With r2SCAN+D4, we obtain for Ac2GeI2 (space group R-3m) a mean electron mass of 0.49 m_e.
Calculations on Sb3O4Cl (space group P2/c) with r2SCAN+rVV10 yield a volume of 17.8 Å³/atom.
With r2SCAN+rVV10, we obtain for TeO2 (space group P212121) an energy above competing phases of -65 meV/atom.
With DFT (r2SCAN), we obtain for ThMgAc2O6 (space group P21/c) a static permittivity of 23.6.